crystal & symmetry & theory & average volume per atom [Å³ per atom] \\
\hline
RbClF & I4/mmm, no. 139 & PBEsol+D3 & 23.8 \\
Sr2GeO4 & Ama2 & PET-MAD-S 1.6+D3(BJ) (machine-learned potential) & 15.3 \\